First-principles data

r²SCAN+SOC predicts that the point defect Sb$_{\mathrm{Sn}}$ (4-fold site) in rhombohedral Pt$_{2}$AgSn$_{4}$ (No. 166) (substitution level 1/16) (remark: doubtful: it includes the strain energy of another functional's geometry) has a substitution energy E$_{sub}$ of 0.33 eV.
DFT-r2SCAN gives Ca substituting for Ba (next to 6 Au and 12 Pt) in Ba2Pt5Au5 (Pmmm) (1 in 4) a substitution energy E$_{sub}$ of 0.25 eV.
DFT (LDA) predicts that trigonal RbCrVCl$_{6}$ (11$\bar{2}$0) (No. 149) (slab thickness = 6.2 Å) has a magnetic moment per atom of 0.67 μB per atom.
PET-OMAD-S (machine-learned potential) predicts that rhombohedral Mg$_{4}$Hf$_{3}$ZrCu$_{3}$AgIn$_{4}$ (No. 160) has a volume per atom of 18.8 A^3/atom.
DFT-PBEsol gives tetragonal GdCuOSe (100) (No. 129) (slab thickness = 7.8 Å) a valence band maximum below the vacuum level of 3.68 eV.
DFT-HSE06 predicts that tetragonal V$_{4}$CrCo (110) (No. 123) (slab thickness = 4.1 Å) (remark: doubtful: it includes the strain energy of another functional's geometry) has an E$_{surf}$ of 2.96 J m⁻².
DFT-PBEsol predicts that Ag substituting for Nb in rock-salt NbC (Fm-3m) (1 in 16) has a density of states within about 0.4 eV of the Fermi energy of 0.416 states/eV per atom.
DFT-PBEsol gives tetragonal Mg$_{2}$Pd (101) (No. 140) (slab thickness = 10.5 Å) an E$_{surf}$ of 1.14 J m⁻².
DFT-r2SCAN gives tetragonal ZrPd$_{2}$Ag (110) (No. 123) (slab thickness = 9.7 Å) a density of states within about 0.2 eV of the Fermi energy of 0.396 states/eV per atom.
r²SCAN+SOC gives orthorhombic BaBi$_{5}$ (No. 71) (remark: doubtful: it includes the strain energy of another functional's geometry) a formation energy per atom of -0.33 eV atom⁻¹.
optB88-vdW predicts that the (100) surface of Sc3As2Se (Immm) (7.6 Å film) (remark: doubtful: it includes the strain energy of another functional's geometry) has an E$_{surf}$ of 1.41 J m⁻².
DFT-PBEsol predicts that hexagonal Nb$_{5}$Ga$_{4}$ (No. 193) has a density of states within about 0.4 eV of the Fermi energy of 0.496 states/eV per atom.